Calculated properties

compound & space group & system & functional & remark & result \\
\hline
Cs2CuAgCrTe4 & Cm & - & HSE12s & - & mean density of states in a window of roughly ±0.4 eV centred on EF 0.315 states/eV per atom; spin polarization ratio near the Fermi energy 17.03 %; largest local spin magnetic moment μ_spin 3.606 μ_B; mixing energy relative to Cs2Cu2CrTe4 and Cs2Ag2CrTe4 in the C2/m structure 8.716 meV atom⁻¹ \\
Ba2LaZrO6 & C2/m & neutral O-site vacancy (3-fold site), 30-atom cell, from the pure elements & hybrid DFT (HSE06) & doubtful: it includes the strain energy of another functional's geometry & defect formation energy -2.0 eV \\
Cr2Hf2C3 & R3m & neutral C-site vacancy (next to 3 Cr), 28-atom cell & DFT (PBEsol) & - & mean outward NN displacement Δr around the defect -0.130 Å; greatest distance moved by any host atom 0.130 Å \\
SbSeO & - & Pb replacing Sb in a sheet, 1 in 10 & DFT (PBEsol) & - & a 3.608 Å; unit cell dimension b 14.73 Å; thickness between the outermost atoms 2.039 Å; average nearest-neighbor distance at the 3-coordinate dopant site 2.438 Å; per-atom area change ΔA/A0 -0.941 % \\
Sc2Cu2In & P4/mbm & (100) surface, 14.3 Å film & AM05 & doubtful: it includes the strain energy of another functional's geometry & surface energy γ 1.7 J/m^2 \\
ordered Ga0.4Al0.6As0.6Sb0.4 & Imm2 & (010) surface, 8.3 Å film & HLE17 & - & ionization potential (IP) 6.0 eV \\
Pt2NiCuAl6 & P3m1 & neutral Al-site vacancy (next to 3 Ni and 3 Pt), 30-atom cell & hybrid DFT (HSE06) & - & mean density of states in a window of roughly ±0.4 eV centred on EF 0.208 states/eV per atom \\
Hf3Zr2Mn & Cmmm & (100) surface, 4.9 Å film & MACE-MPA-0 (machine-learned potential) & - & surface energy γ 1.3 J/m^2 \\
FePd2Zn & P4/mmm & (110) surface, 3.9 Å film & DFT (PBEsol) & - & mean density of states in a window of roughly ±0.2 eV centred on EF 0.829 states/eV per atom; spin polarization ratio near the Fermi energy -61.45 %; largest local spin magnetic moment μ_spin 3.084 μ_B \\
ordered Ta0.125Nb0.875 & I4/mmm & neutral N interstitial defect, 32-atom cell & DFT (r2SCAN) & - & mean density of states in a window of roughly ±0.4 eV centred on EF 1.193 states/eV per atom \\
Rb2ZrBr6 & - & (111) thin film, about 12 Å thick (on the ordered crystal's own axes) & DFT (PBEsol) & - & a 7.503 Å; average nearest-neighbor distance 2.836 Å; thickness between the outermost atoms 9.168 Å \\
Pb4Sn3S7 & Cm & neutral Sn antisite on the Pb site (site 3 of 4), 42-atom cell & DFT (r2SCAN) & - & mean outward NN displacement Δr around the defect -0.050 Å; greatest distance moved by any host atom 0.051 Å \\
Hf4AuSnN2 & P-6m2 & - & hybrid DFT (HSE06) & - & mean density of states in a window of roughly ±0.2 eV centred on EF 0.297 states/eV per atom \\
Zr2Ta3Ge4 & P21/c & (010) surface, 10.4 Å film & DFT (PBEsol) & - & surface energy γ 2.3 J/m^2 \\
NbMo4 & I4/m & (100) surface, 10.6 Å film & SCAN+rVV10 & doubtful: it includes the strain energy of another functional's geometry & surface energy γ 3.5 J/m^2 \\
Ca2MgPt4Al3 & P-4m2 & Cd replacing Mg, 1 in 4 & AM05 & - & mean density of states in a window of roughly ±0.4 eV centred on EF 0.442 states/eV per atom \\
Sc4TaPN4 & Immm & - & DFT (PBEsol) & - & formation energy -1.7 eV atom⁻¹ \\
TaMo10 & C2/m & (110) surface, 12.4 Å film & hybrid DFT (HSE06) & - & mean density of states in a window of roughly ±0.2 eV centred on EF 0.524 states/eV per atom \\
Ta2Nb4MoC7 & R-3m & - & optB88-vdW & - & mean density of states in a window of roughly ±0.4 eV centred on EF 0.405 states/eV per atom \\
Ti3Fe4Ga & P4/mmm & (110) surface, 8.2 Å film & DFT (r2SCAN) & doubtful & mean density of states in a window of roughly ±0.2 eV centred on EF 0.734 states/eV per atom; spin polarization ratio near the Fermi energy -32.07 %; largest local spin magnetic moment μ_spin 2.238 μ_B \\
SrAl5Ga & P4mm & - & DFT (PBEsol) & - & formation energy -0.1 eV atom⁻¹ \\
Mo2SnSe6 & Cm & neutral Mo interstitial, 27-atom cell & vdW-DF-cx & doubtful: the average over energy may be far from the value at the Fermi level itself, and can even change the other way & mean density of states in a window of roughly ±0.4 eV centred on EF 0.231 states/eV per atom \\
Y6Pt13Ga4 & Im-3m & - & DFT (r2SCAN) & - & mean density of states in a window of roughly ±0.4 eV centred on EF 0.349 states/eV per atom \\
TaNb6In & Pm-3 & Ag replacing In, 1 in 4 & mBEEF & - & mean density of states in a window of roughly ±0.4 eV centred on EF 1.042 states/eV per atom \\
ordered Ga0.75Al0.25P0.25As0.75 & Pmm2 & - & DFT (r2SCAN) & - & harmonic average of the effective mass of holes over crystal directions 0.195 mₑ \\
Ba2LiAg3InGe3 & P-4m2 & - & DFT (r2SCAN) & - & 589 nm reflectivity 57.85 %; real part of the complex refractive index at 589 nm 1.375; imaginary refractive index (589 nm) 2.722; real part of the complex refractive index at 193 nm 1.100; imaginary refractive index (193 nm) 1.685 \\
TiAl6 & C2/m & (100) surface, 4.7 Å film & HSEsol & - & computed band gap 0.0 eV \\
ordered Hg0.5Zn0.5O & R-3m & (11-20) surface, 6.4 Å film & r²SCAN+D4 & - & ionization potential (IP) 5.9 eV \\
Mg2PdAu8 & C2/m & (110) surface, 11.6 Å film & HISS & - & mean density of states in a window of roughly ±0.2 eV centred on EF 0.234 states/eV per atom \\
SrPt2As2 & P21/c & (001) surface, 13.3 Å film & mBEEF & doubtful: it includes the strain energy of another functional's geometry & surface energy γ 0.6 J/m^2 \\
Pd5CdP & P4/mmm & neutral N interstitial defect, 28-atom cell & LAK & - & mean density of states in a window of roughly ±0.4 eV centred on EF 0.310 states/eV per atom \\
eta-manganese(II) nitride & - & (101) surface, 10.9 Å film & DFT (PBEsol) & not the ground state; doubtful & work function Φ 4.3 eV \\